Calculated properties

With DFT (PBEsol), we obtain for a (111)-oriented surface of lithium oxide (Li2O) (Fm-3m) (t_film = 16.0 Å) (remark: doubtful: it includes the strain energy of another functional's geometry) a specific surface energy of 0.63 J/m².
Calculations on TaNbBr5Cl3 (P1) with PET-OMat-S+D3(BJ) (machine-learned potential) yield a Voigt–Reuss–Hill shear modulus of 7.96 GPa, a Young's modulus (Voigt–Reuss–Hill average) of 20.36 GPa, an ω_max(Γ) of the simulation cell of 341.5 cm^-1 and a formation energy referenced to the Cm phases of Nb2Br5Cl3 and Ta2Br5Cl3 of -4.077 meV per atom.
Calculations on Sn_Sb in gallium antimonide (GaSb) (Cmc21) (12.5% Sn-doped, under -1% (10-10) epitaxial strain) with DFT (PBEsol) yield a theoretical E_LUMO − E_HOMO of 0.000 eV.
Calculations on the (100) surface of SrGa4 (I4/mmm) (4.4 Å film) with DFT (PBE) (remark: doubtful: it includes the strain energy of another functional's geometry) yield a specific surface energy of 0.64 J/m².
Calculations on neutral Va_Mo in intermetallic ZrMo2 (I41/amd) (biaxially strained by -0.8% in the (001) plane, cell of 24 atoms) with DFT (PBEsol) yield a mean outward NN displacement Δr around the defect of -0.094 Å and a greatest distance moved by any host atom of 0.113 Å.
Calculations on a (010)-oriented surface of tungsten iridium oxide (WIrO4) (Cmmm) (t_film = 10.0 Å) with DFT (PBEsol) yield a density of states within about 0.2 eV of the Fermi energy of 0.417 states/eV per atom.
With DFT (PBE), we obtain for ordered Ta0.25Nb0.75N(11-20) surface (P-6m2) (t_film = 5.9 Å) an E_vac − EF of 3.56 eV.
Calculations on a neutral Zn-on-Si antisite in ZnSiAs2 (I212121) (under -1% of biaxial strain in the (100) plane (on the ordered crystal's own axes), 32-atom cell, from the pure elements) with DFT (PBEsol) yield a ΔEf of 1.00 eV.
Calculations on the (010) surface of NaLiH4N2 (Fdd2) (8.4 Å film) with HSEsol yield a theoretical lowest direct bandgap of 3.581 eV.
With DFT (PBEsol), we obtain for indium gallium sulfide (InGaS3) (R3c) an atomic volume of 19.9 Å^3/atom.
Calculations on bismuth ruthenium oxide (BiRuO3) (R3c) with DFT (r2SCAN) yield an atomic volume of 12.1 Å^3/atom.
With DFT (PBEsol), we obtain for ferroelectric orthorhombic ZrO2(100) surface (t_film = 5.3 Å) a theoretical band-gap energy of 3.72 eV. When bulk ZrO2 (monoclinic, P21/c) is measured, the band gap is 5.83 eV (direct).
Calculations on neutral Si_Sn in SnSi5C6 (P3m1) (48 atoms/cell) with DFT (PBE) yield a theoretical largest gap near EF of 1.274 eV and a theoretical E_LUMO − E_HOMO of 1.274 eV.
Calculations on In4TeSe2S (P3m1) with PBE+D3(BJ) yield a stiffness matrix element C13 of 13.86 GPa, a stiffness matrix element C33 of 39.39 GPa and a stiffness matrix element C44 of 8.54 GPa.
Calculations on HP3-SiS2(110) surface (t_film = 7.6 Å) with DFT (PBE) (remark: doubtful: it includes the strain energy of another functional's geometry) yield a specific surface energy of 0.57 J/m².
With PBE+D3(BJ), we obtain for a (11-20)-oriented surface of indium aluminum phosphide (InAl2P3) (P3m1) (t_film = 7.9 Å) an ionization energy of 5.59 eV.
With DFT (PBEsol), we obtain for a neutral Ru-on-Al antisite in RuAl (P4/mmm) (under -2.4% of biaxial strain in the (001) plane, 32-atom cell) a mean outward NN displacement Δr around the defect of 0.001 Å and a greatest distance moved by any host atom of 0.020 Å.
With DFT (PBEsol), we obtain for Nb3Co4Al5 (Pm) a density of states within about 0.4 eV of the Fermi energy of 0.850 states/eV per atom.
With DFT (PBE), we obtain for Ag substituting for Si in TiSiO4 (I-4) (1 in 4) a doped-site bond distance d_avg, averaged over the 4 nearest neighbours of 1.975 Å and a per-atom volume change ΔV/V0 of -5.776 %.
With PET-OMat-S (machine-learned potential), we obtain for a (100)-oriented surface of lithium nickel oxide (LiNiO2) (C2/m) (t_film = 9.6 Å) a specific surface energy of 1.20 J/m².
Calculations on a (110)-oriented surface of calcium titanium manganese oxide (Ca2Ti2MnO8) (C2/m) (t_film = 10.4 Å) with DFT (PBEsol) yield a magnetic moment per atom of 0.23 Bohr magnetons per atom.
Calculations on a 2D sheet of Bi3SbTe6 (Pm) (1-layer-thick film) with r²SCAN+D3(BJ) yield an ionization energy of 5.39 eV.
With revPBE+D3(BJ), we obtain for ordered Si1.5Ge0.5C(100) surface (I-4m2) (t_film = 8.2 Å) (remark: doubtful: it includes the strain energy of another functional's geometry) a specific surface energy of 1.72 J/m².
Calculations on a 2D sheet of ordered WTe1.5S0.5 (Cm) (N = 2 layers) with DFT (r2SCAN) yield a theoretical lowest direct bandgap of 1.147 eV.